We ran PET-OMat-S (machine-learned potential) on Ti2NbPt3 [Imma, orthorhombic] (remark: without LO-TO splitting) and found that its maximum zone-center phonon frequency (no LO-TO splitting) is 274 cm^-1.